Simulation summary

Compound; Symmetry; Case; Functional; Result
tetragonal BaTe3; #113; -; r2SCANh; "calculated lowest direct bandgap 1.65 eV; crystallographic density Dx 5.96 g cm⁻³; formation energy with respect to competing phases 7 meV/atom"
orthorhombic MoInScO6; #60; -; a learned potential, on a structure that the potential relaxed and DFT didn't; "volume of the MLFF-optimized structure without DFT optimization 11.61 Å3/atom; MLFF formation energy E_form of the MLFF-optimised structure without DFT re-optimisation -2.481 eV atom⁻¹; MLIP energy above competing phases (MLIP-relaxed structure, no DFT relaxation) 50 meV/atom"
(110) triclinic CsGe2Br5 surface; #1; -; r2SCAN+rVV10; surface energy σ 0.19 J m⁻²
tetragonal MgAg2GeTe4; #121; temperature: 300, bands: hse06, carriers: holes, doping: 19; perturbation theory (r2SCAN); electronic contribution to the dielectric constant as entered in AMSET 10.2
wurtzite ZnO; P63mc; -; r2SCAN; lattice thermal conductivity along the most conductive direction at 300 K (BTE, r2SCAN) 52.90 W/m-K
(133) orthorhombic CuPd6Fe2 surface; #69; -; r2SCAN; vacuum work function 4.81 eV
tetragonal Cd3Cs2Te4; #132; -; Boltzmann equation in r2SCAN+rVV10; "relative coherence contribution to the lattice thermal conductivity at 300 K (dispersion-corrected r2SCAN) 14 %; κL anisotropy (max/min) at 300 K from the r²SCAN phonon BTE 1.39; κ_lat along the lowest-conductivity axis (T = 300 K, BTE, r²SCAN) 0.54 W/m-K; average frequency-normalised phonon broadening at 300 K from r2SCAN including dispersion interactions 3.7 %; average lattice thermal conductivity at 300 K from the Boltzmann transport equation with r2SCAN 0.68 W/m-K"
orthorhombic PdNiCs4SbP3; #44; -; r2SCAN; ΔHf -0.60 eV atom⁻¹